amorphous InGaZnO4 with 6.9 OH per nm², band of the antisymmetric Si-H stretch of SiH2 bonded to two O (one mode per cell) at the reacting site after the step O-SiH3* + H2O → O-SiH2(OH)* + H2 (earlier: SiH3(NiPr2) binds at O-H and loses NiPr2 as HNiPr2), 1.2 nm² cell; rev-vdW-DF2 (remark: not checked against measurements; one small patch, and a learned potential made the glass; the product may have lower forms); infrared intensity (per cell, field normal to the surface) 57 km/mol
α-cristobalite SiO2(101) with 4.9 single silanols per nm², band of the Hf-O stretch of OH bonded to Hf (mixed with the motion of the slab's own bonds; the highest in wavenumber of 3 such; one mode per cell) at the reacting site before the step Hf-O-H* + GaMe3 → Hf-O-GaMe2* + CH4 (earlier: HfCl4 binds at O-H and loses Cl as HCl, then H2O replaces the grafted group's Cl with OH, releasing HCl (three times)), 1.6 nm² cell; DFT-PBEsol (remark: not checked against measurements; less sure, as it couples to atoms that were held); infrared intensity (per cell, field normal to the surface) 63 km/mol
Si(111) with 100% of its topmost atoms present as Si–H (one H each), band of the antisymmetric Si-C stretch of CH3 bonded to Si (mixed with the rock of CH3 bonded to Si; 2 modes per cell) at the reacting site after the step Si-H* + SiMe3(NMe2) → Si-SiMe3* + HNMe2, 1.2 nm² cell; DFT-PBEsol (remark: not checked against measurements; the product may have lower forms; rough, from few k-points); infrared intensity (per cell, summed over both in-plane directions) 10 km/mol
β-Si3N4(0001) covered with NH2 (6.0 nm⁻²) and NH (6.0 nm⁻²), band of the rock of CH3 bonded to N (mixed with the antisymmetric deformation of CH3 bonded to N; the highest in wavenumber of 3 such; one mode per cell) at the reacting site after the step N-H* + Mo(NtBu)2(NMe2)2 → N-Mo(NtBu)2(NMe2)* + HNMe2, 1.5 nm² cell; r2SCAN+rVV10 (remark: not checked against measurements; the product may have lower forms); infrared intensity (per cell, field normal to the surface) 1.0 km/mol
bare GaN(10-10), band of the Si-N stretch of N bonded to three Ga and Si (mixed with the symmetric Ga-N stretch of N bonded to three Ga and Si; one mode per cell) at the reacting site after the step SiMe3(NMe2) → SiMe3* + NMe2*, 1.0 nm² cell; DFT-PBEsol (remark: not checked against measurements; the product may have lower forms; rough, from few k-points); infrared intensity (per cell, summed over both in-plane directions) 0.8 km/mol
hydroxylated monoclinic HfO2(-111) with terminal and bridging OH densities of 2.3 and 2.3 nm⁻² respectively, band of the Hf-F stretch of F bonded to Hf and W (mixed with the antisymmetric W-F stretch of F bonded to Hf and W; skeletal bend at W bonded to five F and two O; the lower in wavenumber of 2 such; one mode per cell) at the reacting site after the step O-H* + WF6 → O-WF5* + HF, 1.3 nm² cell; r2SCAN+rVV10 (remark: not checked against measurements; other bonds also changed, which the equation doesn't show; the product may have lower forms); infrared intensity (per cell, field normal to the surface) 0.0 km/mol
adsorbate-free Ru(0001), band of the skeletal bend at Si bonded to three C and three Ru (mixed with the symmetric Ru-Si stretch of Si bonded to three C and three Ru; Ru-C stretch of CH3 bonded to Ru and Si; one mode per cell) at the reacting site before the step SiMe3* → SiMe2* + Me* (earlier: SiMe3(NMe2) dissociates at its bond to NMe2), 1.0 nm² cell; DFT-PBEsol (remark: not checked against measurements); infrared intensity (per cell, field normal to the surface) 3.2 km/mol
AlN(10-10), with one OH on each top Al and one H on each top N, band of the bend of OH bonded to Al (mixed with the Al-O stretch of OH bonded to Al; one mode per cell) at the reacting site after the step O-H* + Hf(NMe2)4 → O-Hf(NMe2)3* + HNMe2, 0.9 nm² cell; r2SCAN+rVV10 (remark: not checked against measurements; noisy force constants; the product may have lower forms); infrared intensity (per cell, field normal to the surface) 20 km/mol